- reaction 5 MoO2Br2(g) + 18 SiHCl3(g) + 18 H2(g) → Mo5Si3(s) + 5 SiBr2(g) + 10 SiO(g) + 54 HCl(g): ωB97M-V with measured sublimation enthalpies and rev-vdW-DF2's formation energy of the solid (remark: this method missed its lab check) ΔH(298 K) of reaction 47.13 eV
- reaction IrF6(g) + (CH3)3CNH2(g) → Ir(s) + CH3CCH(g) + HCN(g) + 6 HF(g): CCSD(T) with measured sublimation enthalpies ΔH(298 K) of reaction -3.31 eV
- reaction Rh(CH2CHCH2)(CO)2(g) → Rh(s) + 1/2 CH3CHCH2(g) + 1/2 CH2CCH2(g) + 2 CO(g): ωB97M(2) with measured sublimation enthalpies (remark: the same calculation in ωB97M-V missed its lab check) ΔH(298 K) of reaction 1.08 eV
- reaction Mo(CO)6(g) + 2 SiH4(g) → MoSi2(s) + 6 CO(g) + 4 H2(g): CCSD(T) with measured sublimation enthalpies and rev-vdW-DF2's formation energy of the solid ΔH(298 K) of reaction 0.58 eV
- the reaction MoBr4(g) + 2 HCHO(g) → Mo(s) + 2 CO(g) + 4 HBr(g): CCSD(T) with measured sublimation enthalpies ΔH(298 K) of reaction -0.20 eV
- the reaction Ru(tmm)(CO)3(g) + 11 O3(g) → Ru(s) + 7 CO2(g) + 3 H2(g) + 11 O2(g), tmm: trimethylenemethane: CCSD(T) with measured sublimation enthalpies ΔH(298 K) of reaction -40.77 eV
- reaction Ti(N(CH3)2)3Cp(g) + 4 Al(CH3)3(g) + 9/2 H2(g) → Al3Ti(s) + AlCp(g) + 3 CH3NCH2(g) + 12 CH4(g): ωB97M(2) with measured sublimation enthalpies and rev-vdW-DF2's formation energy of the solid (remark: the same calculation in ωB97M-V missed its lab check) ΔH(298 K) of reaction -2.52 eV
- reaction 5/2 [Al(N(CH3)2)3]2(g) + TaBr5(g) → Ta(s) + 5 Al(N(CH3)2)2Br(g) + 5 CH3NCH2(g) + 5/2 H2(g): ωB97M(2) with measured sublimation enthalpies (remark: the same calculation in ωB97M-V missed its lab check) ΔH(298 K) of reaction 9.96 eV
- reaction 7/4 TiI4(g) + 1/2 Si2Cl6(g) + 7/2 H2(g) → TiSi(s) + 3/4 TiCl4(g) + 7 HI(g): ωB97M(2) with measured sublimation enthalpies and rev-vdW-DF2's formation energy of the solid (remark: the same calculation in ωB97M-V missed its lab check) ΔH(298 K) of reaction 4.75 eV
- reaction Ni(CH2CHCH2)Cp(g) + 2 SiH3Cl(g) → NiSi(s) + 8/5 CpH(g) + SiCl2(g) + 16/5 H2(g): CCSD(T) with measured sublimation enthalpies and rev-vdW-DF2's formation energy of the solid ΔH(298 K) of reaction 0.33 eV
- reaction Ti(CH3)2Cp2(g) + 2 SiH3CH3(g) → TiSi2(s) + 14/5 CpH(g) + 28/5 H2(g): ωB97M(2) with measured sublimation enthalpies and rev-vdW-DF2's formation energy of the solid (remark: the same calculation in ωB97M-V missed its lab check) ΔH(298 K) of reaction 2.58 eV
- reaction Ni(EtCp)2(g) + 3 Al(N(CH3)2)3(g) → NiAl3(s) + 2 cyclo[C(CHCH3)CHCHCHCH](g) + 9 CH3NCH2(g) + 11/2 H2(g): ωB97M(2) with measured sublimation enthalpies and rev-vdW-DF2's formation energy of the solid (remark: the same calculation in ωB97M-V missed its lab check) ΔH(298 K) of reaction 13.48 eV
- overall reaction Ni(CO)4(g) + 2 SiH2I2(g) = NiSi2(s) + 4 CO(g) + 2 H2(g) + 2 I2(g): ωB97M(2) with measured sublimation enthalpies and rev-vdW-DF2's formation energy of the solid (remark: the same calculation in ωB97M-V missed its lab check) ΔH(298 K) of reaction 5.58 eV
- reaction Co(CH2CHCH2)(CO)3(g) + 2 SiH4(g) → CoSi2(s) + CH3CHCH2(g) + 3 CO(g) + 7/2 H2(g): ωB97M(2) with measured sublimation enthalpies and rev-vdW-DF2's formation energy of the solid (remark: the same calculation in ωB97M-V missed its lab check) ΔH(298 K) of reaction 1.55 eV
- reaction Ta(N(CH3)2)5(g) + 2 SiCl4(g) + 3/2 H2(g) → TaSi2(s) + 5 HCN(g) + 5 CH4(g) + 8 HCl(g): ωB97M-V with measured sublimation enthalpies and rev-vdW-DF2's formation energy of the solid (remark: this method missed its lab check) ΔH(298 K) of reaction 10.02 eV
- the reaction Ni(iPr-dad)2(g) + 25/2 AlH(CH3)2(g) → NiAl(s) + 23/2 AlH2(CH3)(g) + 17/2 CH3CCH(g) + 4 HCN(g) + 12 H2(g), iPr-dad: 1,4-diisopropyl-1,4-diazabutadiene: ωB97M(2) with measured sublimation enthalpies and rev-vdW-DF2's formation energy of the solid (remark: the same calculation in ωB97M-V missed its lab check) ΔH(298 K) of reaction 28.70 eV
- the reaction 4 [Al(N(CH3)2)3]2(g) + TaI5(g) → Al3Ta(s) + 5 Al(N(CH3)2)2I(g) + 7 HN(CH3)2(g) + 7 CH3NCH2(g): ωB97M(2) with measured sublimation enthalpies and rev-vdW-DF2's formation energy of the solid (remark: the same calculation in ωB97M-V missed its lab check) ΔH(298 K) of reaction 16.95 eV
- the reaction Co(tmeda)Cl2(g) + H2(g) → Co(s) + tmeda(g) + 2 HCl(g), tmeda: tetramethylethylenediamine: ωB97M-V with measured sublimation enthalpies (remark: this method missed its lab check) ΔH(298 K) of reaction 1.31 eV
- reaction 2 RuCl4(g) + 17/3 SiH3N(CH3)2(g) → Ru2Si3(s) + 8/3 SiHCl3(g) + 17/3 CH3NCH2(g) + 10 H2(g): ωB97M(2) with measured sublimation enthalpies and rev-vdW-DF2's formation energy of the solid (remark: the same calculation in ωB97M-V missed its lab check) ΔH(298 K) of reaction -7.16 eV
- reaction Rh(C2H4)2Cp(g) + AlI3(g) + 1/2 H2(g) → RhAl(s) + CpH(g) + 2 C2H4(g) + 3/2 I2(g): CCSD(T) with measured sublimation enthalpies and rev-vdW-DF2's formation energy of the solid ΔH(298 K) of reaction 1.21 eV
- the reaction Ru(CO)4(g) + 3 [AlH(CH3)2]2(g) → RuAl6(s) + 4 CO(g) + 3 H2(g) + 12 CH3(g): CCSD(T) with measured sublimation enthalpies and rev-vdW-DF2's formation energy of the solid ΔH(298 K) of reaction 20.50 eV
- reaction 4 Ti(CH3)Cl3(g) + 5/2 [AlH(CH3)2]2(g) → TiAl2(s) + 3 TiCl4(g) + 3 Al(CH3)3(g) + 5 CH4(g): ωB97M(2) with measured sublimation enthalpies and rev-vdW-DF2's formation energy of the solid (remark: the same calculation in ωB97M-V missed its lab check) ΔH(298 K) of reaction -3.01 eV
- reaction 1/2 [Sc(N(CH3)2)3]2(g) + 3 AlH3(N(CH3)3)(g) → Al3Sc(s) + 3 N(CH3)3(g) + 3 HCN(g) + 6 H2(g) + 3 CH4(g): ωB97M-V with measured sublimation enthalpies and rev-vdW-DF2's formation energy of the solid (remark: this method missed its lab check) ΔH(298 K) of reaction 3.44 eV
- reaction Co(acac)3(g) + 2 Si2Cl6(g) + 3/2 H2(g) → CoSi(s) + 3 SiCl4(g) + 6 C2H4(g) + 3 CO2(g), acac: acetylacetonate: ωB97M-V with measured sublimation enthalpies and rev-vdW-DF2's formation energy of the solid (remark: this method missed its lab check) ΔH(298 K) of reaction 1.41 eV
- overall reaction W(C6H6)2(g) + 4 SiH3Cl(g) = WSi2(s) + 2 SiCl2(g) + 6 C2H2(g) + 6 H2(g): ωB97M(2) with measured sublimation enthalpies and rev-vdW-DF2's formation energy of the solid (remark: the same calculation in ωB97M-V missed its lab check) ΔH(298 K) of reaction 12.75 eV